DFT results

Pt10RhIr (No. 139) by DFT-LDA => mean density of states in a window of roughly ±0.4 eV centred on EF 1.485 states/eV per atom
Al2Si2S3O3 (No. 1) by GGA-PBEsol (remark: doubtful) => effective mass of electrons 0.55 m0
Hf2CrAuC (P4/mmm), at 4 GPa by GGA-PBEsol => min. optical phonon freq. at Γ (imag. as negative) 91.20 1/cm
AlGaB2As4 (No. 38) by MACE-MPA-0+D3(BJ) (machine-learned potential) (remark: without LO-TO splitting) => maximum zone-center phonon frequency (no LO-TO splitting) 418 1/cm